Computed values

InGaS$_3$ [Cmc2$_1$] / r2SCAN+rVV10 / average in-plane m$_e$* 0.25 m0
NbHTe$_2$ [R3m] / r2SCAN+rVV10 / average in-plane m$_e$* 0.50 m0